DFT results

Within TASK, Ti substituting for Hf (next to 2 S and 4 Se) in a sheet of Hf2Zr3S7Se3 (1 in 4) is found to have an ionization potential (IP) of 6.4 eV.
Within DFT (PBEsol), a (010) slab of Ge$_3$Si (space group Pmm2) (H-passivated thin film, t = 19.5 Å) is found to have an ionization potential (IP) of 4.1 eV.
A (001) slab of SnGe$_5$ (space group P2$_1$/m) (H-passivated thin film, t = 10.1 Å) was studied in HSE06 hybrid DFT, where its ionization potential (IP) equals 4.7 eV.
Within HSE06 hybrid DFT, a (001) slab of HfVO$_4$ (space group P2$_1$/c) (4.9 Å thin film) is found to have an ionization potential (IP) of 7.4 eV.
A (100) slab of HfGeSe (space group P4/nmm) (11.1 Å thin film) was studied in r2SCAN+D3(BJ)-ATM, where its ionization potential (IP) equals 4.5 eV.
A (11$\bar{2}$0) slab of NaScS$_2$ (space group R$\bar{3}$m) (3.7 Å thin film) was studied in DFT (PBEsol), where its ionization potential (IP) equals 5.9 eV.
The (11-20) surface of RbLiTeCl6 (space group P312) (9.9 Å film) was studied in rev-vdW-DF2, where its ionization potential (IP) equals 6.5 eV.
A (10$\bar{1}$0) slab of CaLa$_2$ZrO$_6$ (space group R$\bar{3}$) (6.9 Å thin film) was studied in HISS+SOC, where its ionization potential (IP) equals 6.5 eV.
A (100) slab of Ba$_2$Cu$_2$Cd$_2$S$_5$ (space group C2/m) (6.6 Å thin film) was studied in HSE06 hybrid DFT, where its ionization potential (IP) equals 4.1 eV.
Within HSE06 hybrid DFT, a (100) slab of La$_2$Se$_3$ (space group P2$_1$/m) (8.2 Å thin film) is found to have an ionization potential (IP) of 5.7 eV.
Within HSE06 hybrid DFT, a (110) slab of GaTaO$_4$ (space group C2/m) (10.8 Å thin film) is found to have an ionization potential (IP) of 8.1 eV.
Within MGGAC, a (11$\bar{2}$0) slab of CsScS$_2$ (space group R3m) (9.6 Å thin film) is found to have an ionization potential (IP) of 4.1 eV.
A (010) slab of Sr$_5$CaO$_6$ (space group C2/m) (16.1 Å thin film) was studied in vdW-DF3-opt2, where its ionization potential (IP) equals 3.4 eV.
The (100) surface of GaMoO4F (space group P4/nmm) (13.6 Å film) was studied in DFT (PBEsol), where its ionization potential (IP) equals 8.1 eV.
The (11-20) surface of Li2PbF6 (space group P-31m) (5.0 Å film) was studied in HISS, where its ionization potential (IP) equals 11.2 eV.
Within HSE06 hybrid DFT, a (110)-oriented film of Cd$_2$ZnSe$_3$ (approximately 8 Å in thickness, {21-30}-oriented in the parent hexagonal frame, sulfur in place of the outermost selenium) is found to have an ionization potential (IP) of 6.5 eV.